Calculated properties

We ran HSE06 on neutral V_Ba in intermetallic BaZn₂Bi₂ in I4/mmm, tetragonal (25-atom supercell, elemental reference states) (remark: doubtful: it includes the strain energy of another functional's geometry) and found that its formation energy is 3.2 eV.
We ran PBEsol on C_P (site 2 of 2) in La₄P₃Sb in Pmmm, orthorhombic (1 in every 12 substituted) and found that its substitution energy E_sub is 4.9 eV.
When a (110) thin film of intermetallic MgPd₂Cu (thickness ≈ 11 Å, Al substituted for the outermost Cu) is calculated with PBEsol, the work function is 4.4 eV.
We ran rev-vdW-DF2 on neutral V_In (14-fold site) in intermetallic CaPd₆In₆ in C2/m, monoclinic (26-atom supercell, elemental reference states) (remark: doubtful: it includes the strain energy of another functional's geometry) and found that its formation energy is 1.7 eV.
When P_N (next to 3 Hf and 3 V) in hafnium vanadium gallium nitride (HfV₃Ga₂N₂) in P3m1, trigonal (1 in every 8 substituted) is calculated with PBEsol, the length of lattice vector a is 3.043 Å, the lattice parameter c is 12.78 Å, the ⟨dNN⟩ (dopant site, 6-fold coordination) is 2.323 Å and the relative variation of the volume per atom is 3.823 %.
We ran TM on WRu5 in P-62m and found that its near-Fermi-level density of states (DOS, window half-width ≈ 0.2 eV) is 0.770 states/eV per atom.
When neutral V_Te (site 2 of 2) in Hf₃Se₄Te₂ in P3m1, trigonal (36-atom supercell, elemental reference states) is calculated with LDA (remark: doubtful: it includes the strain energy of another functional's geometry), the formation energy is 3.4 eV.
When a neutral N-on-C antisite (site 1 of 2) in K3ReC4N4O2 in P-1 (28-atom cell, from the pure elements) is calculated with r2SCAN, the formation energy is 0.6 eV.
When Hf_Sn in intermetallic Cu₃Sn in P6₃/mmc, hexagonal (1 in every 6 substituted) is calculated with AM05, the near-Fermi-level density of states (DOS, window half-width ≈ 0.4 eV) is 0.307 states/eV per atom.
When Ga_Fe (next to 8 Fe) in triiron aluminide in Fm3̄m, cubic (8.33% Ga substitution) is calculated with MS-PBEl, the near-Fermi-level density of states (DOS, window half-width ≈ 0.4 eV) is 0.805 states/eV per atom, the spin polarization ratio near the Fermi energy is -45.61 %, the cell spin magnetic moment is 24.86 μ_B and the largest atomic spin magnetic moment is 2.557 μ_B.
When neutral Sr_Pt (12-fold site) in strontium platinum phosphide (SrPt₃P) in Pm, monoclinic (supercell of 30 atoms) is calculated with r2SCAN (remark: doubtful: a label or description may not fit the structure that was computed), the avg. 1NN radial relaxation around the defect (+ outward, − inward) is 0.264 Å.
When Ru substituting for Lu in LuVO4 in C2/c (1 in 4) is calculated with PBEsol, the substitution energy E_sub is 9.5 eV.
We ran PBEsol on Li_Mg (site 1 of 2) in magnesium bismuth oxide (MgBiO₃) in R3, rhombohedral (1 in every 8 substituted) and found that its substitution energy E_sub is 2.6 eV.
When the (010) surface of intermetallic V₉W in P2₁/m, monoclinic (8.4 Å thick film) is calculated with HSE06 (remark: doubtful: it includes the strain energy of another functional's geometry), the specific surface energy is 2.7 J/m^2.
When Ga substituting for Al in Ag2Zn3Al2 in C2/m (1 in 8) is calculated with HISS, the near-Fermi-level density of states (DOS, window half-width ≈ 0.4 eV) is 0.253 states/eV per atom.
When intermetallic FeW₃ in Fm3̄m, cubic is calculated with EAM (force field), the wavenumber of the lowest-lying optical phonon at the Brillouin zone centre (negative if imaginary) is 188.9 cm⁻¹.